Y2ScGaAlN5 (Cm, no. 8)
functional: PBE
mean electron mass: 0.37 electron masses